- elementary step Si2H6* → SiH3SiH2* + H* on the Si-terminated (011) surface of IrSi (axes b < a < c): RPBE//rev-vdW-DF2 (remark: it probably has a faster way to split; the reactant is unbound in this method, so this means little) ETS − EIS, with the adsorbed reactant as initial state 0.34 eV
- the reaction SiHCH2CHCH2* → CH2CHCH2* + SiH* on Si-terminated PtSi(011) (axes b < a < c): RPBE//rev-vdW-DF2 (remark: the saddle has no imaginary mode on a rigid slab) ETS − EIS, with the adsorbed reactant as initial state 0.50 eV
- splitting of surface-bound HCN into surface-bound CN and one hydrogen adatom on the nickel/silicon-terminated (010) face of NiSi (b the shortest axis, c the longest): optB88-vdW//rev-vdW-DF2 (remark: the same calculation in rev-vdW-DF2 missed its lab check; the surface itself rearranges) ETS − EIS, with the adsorbed reactant as initial state 1.24 eV, transition-state energy relative to the gas-phase reactant -0.51 eV
- the reaction Al(CH3CH(CH2)CH3)2(Me-amd)* → Al(CH3CH(CH2)CH3)(Me-amd)* + CH3CH(CH2)CH3* on Al/Co-terminated CoAl(110), Me-amd: N,N'-dimethylacetamidinate: RPBE//rev-vdW-DF2 (remark: the program warned about an electronic state; the saddle has no imaginary mode on a rigid slab; the reactant is unbound in this method, so this means little) ETS − EIS, with the adsorbed reactant as initial state 0.57 eV